Calculated properties

Au5Cu2 (C2/c), (110) surface, 8.9 Å film | hybrid DFT (HSE06) | E_vac − E_F: 4.91 eV
Rh₃GeBi₂ (#36), (0 1 0)-oriented surface, 10.1 Å thick film | DFT (r2SCAN) | E_vac − E_F: 4.56 eV
CsCl-type LuCd (#221), (1 1 0)-oriented surface, 7.7 Å thick film | hybrid DFT (HSE06) | E_vac − E_F: 3.93 eV
Ag₅Al₃ (#12), (1 0 0)-oriented surface, 13.9 Å thick film | hybrid DFT (HSE06) | E_vac − E_F: 4.20 eV
Y₃FeAg (#11), (0 1 0)-oriented surface, 7.6 Å thick film | DFT (r2SCAN) | E_vac − E_F: 2.73 eV
WMo₃ (#225), (1 1 0)-oriented surface, 6.7 Å thick film | hybrid DFT (HSE06) (remark: doubtful) | E_vac − E_F: 4.94 eV
Ti2TaNbC3 (R3m), (11-20) surface, 4.6 Å film | r²SCAN+SOC | E_vac − E_F: 3.54 eV
SrRh₂SiAs (#107), (1 0 0)-oriented surface, 8.2 Å thick film | MS-B86bl | E_vac − E_F: 3.76 eV